First-principles data

Formula  Space group  Theory  Energy of mixing from AlSb and AlAs in the P63mc structure [meV/atom]  Hole mass (harmonic mean over directions) [m_e]
orthorhombic Al3SbAs2  Cmc21, no. 36  DFT (PBE)  12.98  0.267